Computed values

triclinic Mn4Rh6O19 [#2] / r2SCAN meta-GGA / density ρ 6.56 g/cm3 / energy relative to the most stable decomposition products 35 meV/atom / cohesive energy Ec 4.78 eV/atom / electronic DOS g(EF) 0.19 per eV per atom
rhombohedral Sb9Te [#166] / r2SCAN+rVV10 / density ρ 6.55 g/cm3 / energy relative to the most stable decomposition products 18 meV/atom / cohesive energy Ec 2.77 eV/atom / electronic DOS g(EF) 0.19 per eV per atom
AlSbI4Br2 [P-1] / r2SCAN+rVV10 / density ρ 4.32 g/cm3 / energy relative to the most stable decomposition products 19 meV/atom / cohesive energy Ec 2.62 eV/atom
orthorhombic Ca2Pd12AgTl [#67] / BEEF-vdW / density ρ 9.86 g/cm3 / electronic DOS g(EF) 1.12 per eV per atom
monoclinic AuAlF8 [#12] / r2SCAN+rVV10 / density ρ 4.71 g/cm3 / energy relative to the most stable decomposition products 19 meV/atom / cohesive energy Ec 3.59 eV/atom
rhombohedral CsSc3O5 [#155] / r2SCAN meta-GGA / density ρ 4.51 g/cm3 / energy relative to the most stable decomposition products 92 meV/atom / cohesive energy Ec 6.35 eV/atom
monoclinic HfZrO4 [#4] / r2SCAN meta-GGA / density ρ 7.92 g/cm3 / energy relative to the most stable decomposition products 0 meV/atom / cohesive energy Ec 7.67 eV/atom
hexagonal Hg3Ti6N4 [#194] / DFT (PBEsol) / density ρ 9.30 g/cm3 / energy relative to the most stable decomposition products 18 meV/atom / electronic DOS g(EF) 0.33 per eV per atom
Sr2BiI [R-3m] / r2SCAN+rVV10 / density ρ 5.27 g/cm3 / energy relative to the most stable decomposition products 14 meV/atom / cohesive energy Ec 3.44 eV/atom
orthorhombic LaNiGa [#62] / DFT (PBEsol) / density ρ 7.85 g/cm3 / electronic DOS g(EF) 0.63 per eV per atom
V2O5 [C2] / r2SCAN+rVV10 / density ρ 3.76 g/cm3 / energy relative to the most stable decomposition products 50 meV/atom / cohesive energy Ec 5.90 eV/atom; vs observed: V2O5 (Pmmn): density 3.32 g/cm³ (293 K), cohesive energy 5.68 eV per atom (atomization enthalpy at 298 K, from measured heats, thermochemical cycle)
tetragonal BiAl2Se4 [#126] / r2SCAN+rVV10 / density ρ 5.09 g/cm3 / energy relative to the most stable decomposition products -38 meV/atom / cohesive energy Ec 3.83 eV/atom
rhombohedral KScS2 [#166] / r2SCAN+rVV10 / density ρ 2.71 g/cm3 / cohesive energy Ec 4.88 eV/atom
cubic Sr53Sn27 [#216] / r2SCAN meta-GGA / density ρ 3.76 g/cm3 / energy relative to the most stable decomposition products 43 meV/atom / cohesive energy Ec 3.00 eV/atom / electronic DOS g(EF) 0.22 per eV per atom
tetragonal Mn2Pd9Br [#115] / r2SCAN meta-GGA / density ρ 9.70 g/cm3 / energy relative to the most stable decomposition products 98 meV/atom / cohesive energy Ec 3.98 eV/atom / electronic DOS g(EF) 0.77 per eV per atom
cubic Hf4ReOs3 [#229] / BEEF-vdW / density ρ 17.53 g/cm3 / electronic DOS g(EF) 0.38 per eV per atom
Bi2Sc2HfSnO12 [Cmm2] / r2SCAN+rVV10 / density ρ 7.28 g/cm3 / energy relative to the most stable decomposition products 36 meV/atom / cohesive energy Ec 5.61 eV/atom
triclinic HgTiO3 [#2] / r2SCAN meta-GGA / density ρ 7.59 g/cm3 / cohesive energy Ec 4.84 eV/atom
orthorhombic NbIr [#51] / r2SCAN meta-GGA / density ρ 14.85 g/cm3 / energy relative to the most stable decomposition products 32 meV/atom / cohesive energy Ec 7.34 eV/atom / electronic DOS g(EF) 0.89 per eV per atom; vs observed: NbIr (L1_0, P4/mmm): density 15.2 g/cm³
trigonal NaLiHfZr3N6 [#151] / DFT (PBEsol) / density ρ 6.66 g/cm3 / energy relative to the most stable decomposition products 53 meV/atom
orthorhombic Ta28O33 [#65] / r2SCAN meta-GGA / density ρ 12.08 g/cm3 / energy relative to the most stable decomposition products 34 meV/atom / cohesive energy Ec 7.52 eV/atom / electronic DOS g(EF) 0.20 per eV per atom
cubic YMn7Co16Al8 [#225] / r2SCAN meta-GGA / density ρ 7.05 g/cm3 / energy relative to the most stable decomposition products 60 meV/atom / cohesive energy Ec 4.40 eV/atom / electronic DOS g(EF) 0.35 per eV per atom
monoclinic Ta3AuC2As [#11] / DFT (PBEsol) / density ρ 14.07 g/cm3 / energy relative to the most stable decomposition products 66 meV/atom / electronic DOS g(EF) 0.41 per eV per atom
tetragonal Sc2CoGa [#123] / r2SCAN meta-GGA / density ρ 5.25 g/cm3 / energy relative to the most stable decomposition products -17 meV/atom / cohesive energy Ec 4.44 eV/atom / electronic DOS g(EF) 0.40 per eV per atom